Calculated properties

[r2SCAN on r2SCAN+rVV10 geometries] clean Ir(111), surface Ir atom (bonded to 9 Ir, and to Cl of the adsorbate; level with the adsorbate-free surface's top heavy atom; one of 4 alike) beside reacted SiMeCl3 (split into CH3Cl2Si (on Ir) and Cl (on Ir)), adsorption density 0.98 nm⁻² (remark: other products may be lower): Bader atomic charge q(Ir) in the electronic ground state = 0.04 e, final-state Bader charge of Ir, including the core-hole charge = -0.11 e, peak-to-peak variation of the initial-state iridium 4f7/2 shift among like atoms = 0.12 eV